Calculated properties

Na3ErCl6 (space group P21/c, No. 14) / PBEsol / shortest interatomic distance: 2.586 Å
VNiGe (space group P21/m, No. 11) / r2SCAN / shortest interatomic distance: 2.370 Å